Calculated properties

Ba2Y(CO3)2F3 (Pbcn), Cl on O's site, site 8d at 0.09 0.48 0.89, in the growth that favours it most
functional: r2SCAN with HSE06 band edges
remark: further charges may be stable
defect formation energy ΔHD,q (q = +1, EF = EV): -0.15 eV
defect formation energy ΔHD,q (q = 0, EF = EV): 3.88 eV
defect formation energy ΔHD,q (q = -1, EF = EV): 7.84 eV

Al₂Cu₂S₃Te (C2, #5), V_S, 4c site at fractional coordinates (0.25, 0.28, 0.74), growth optimized for forming this defect
functional: r2SCAN with HSE06 band edges
remark: further charges may be stable
defect formation energy ΔHD,q (q = +2, EF = EV): 0.72 eV
defect formation energy ΔHD,q (q = 0, EF = EV): 2.03 eV
defect formation energy ΔHD,q (q = -1, EF = EV): 3.83 eV
defect formation energy ΔHD,q (q = -2, EF = EV): 6.24 eV
defect formation energy ΔHD,q (q = -3, EF = EV): 9.18 eV

HfLi₂O₃ (C2/c, #15), C_O, Wyckoff position 8f (0.23, 0.42, 0.51), at the chemical potential limit most favorable to the defect
functional: r2SCAN with HSE06 band edges
remark: further charges may be stable
defect formation energy ΔHD,q (q = -2, EF = EV): 11.49 eV

InGa2N3 (Cmc21), C on N's site, site 4a at 0 0.19 0.59, in equilibrium with the phases into which the crystal would decompose
functional: r2SCAN with HSE06 band edges
defect formation energy ΔHD,q (q = +1, EF = EV): 3.45 eV
defect formation energy ΔHD,q (q = 0, EF = EV): 3.37 eV
defect formation energy ΔHD,q (q = -1, EF = EV): 4.36 eV